DFT results

- CoNiCu3 [Imm2, No. 44]: SevenNet-l3i5 (machine-learned potential) E_f 0.03 eV atom⁻¹
- CdBe2ZnS4 [P3m1, No. 156]: PBEsol E_f -0.80 eV atom⁻¹
- Li3PS4 [I-42m, No. 121]: PET-OMat-S (machine-learned potential) E_f -0.95 eV atom⁻¹
- PbAt2 [R-3m, No. 166]: r²SCAN+rVV10+SOC (remark: doubtful: it includes the strain energy of another functional's geometry) E_f -0.41 eV atom⁻¹
- In3NiAl3Ge2 [P-62m, No. 189]: HSE06 E_f -0.05 eV atom⁻¹
- MgZr3N4 [Pm-3m, No. 221]: r2SCAN (remark: doubtful) E_f -1.82 eV atom⁻¹
- Cu3In2 [P-3m1, No. 164]: r2SCAN E_f -0.01 eV atom⁻¹
- FeAg8 [I4/mmm, No. 139]: r2SCAN E_f 0.15 eV atom⁻¹